Calculated properties

crystal  case  method  remark  result
a 5-atom Ru cluster on bare GaN(10-10)  unreacted with the surface  r2SCAN+rVV10  this method missed its lab check; a larger cell may hold a lower, longer shape  energy of the heaped or upright form less the flat-lying form 0.42 eV
gaseous GaH2Br  name: bromodihydridogallium  ωB97M-V//ωB97X-D3(BJ)  -  Ga 4p character of the excess-electron orbital in the relaxed anion 57 %; Ga 4s character of the excess-electron orbital in the relaxed anion 17 %; H 1s character of the excess-electron orbital in the relaxed anion 11 %; Br 4p character of the excess-electron orbital in the relaxed anion 9 %; added-electron orbital character not attributable to occupied free-atom shells (geometry-optimized anion) 6 %; rms radius of the added electron's orbital at the anion equilibrium geometry 2.0 Å
TiN(100), bare before modification, with each of 5.6 N per nm² replaced by 2 O  0.71 nm² supercell  rev-vdW-DF2//r2SCAN+rVV10  a rebuilt layer, which a real surface needn't reach  vacuum level relative to the Fermi level 4.64 eV; Δφ vs. the unmodified surface 1.46 eV
(22-41) twin boundary in WC-type WC  -  PBEsol with spin–orbit coupling + Landauer transport  the same calculation in r2SCAN missed its lab check on pure metals' clean boundaries  specific resistance (resistance × area) 11.4 fΩ m²; average electron reflection coefficient 75.8 %; area-normalised Landauer conductance, G/A 0.06654 ×10¹⁵ S/m²